Simulation summary

With r2SCAN+D3(BJ), we obtain for AuS2Cl [No. 20] a directional harmonic mean hole mass ⟨1/mh*⟩⁻¹ of 0.777 m_e.